Simulation summary

| Compound | Symmetry | Case | Theory | Ionization energy [eV] |
|---|---|---|---|---|
| monoclinic zirconium titanate | C2/m | (100) surface plane, 18.2 Å film | DFT-LDA | 7.67 |
| orthorhombic Cu₂GaAlO₄ | Pnnm | (001) surface plane, 7.3 Å film | GGA-PBEsol | 4.76 |
| γ-indium monoselenide | - | sheet, 2 layers | vdW-DF-cx | 5.64 |
| GaAl4P5 | I-4m2 | (100) surface, 5.8 Å film | BLYP+D3 | 5.13 |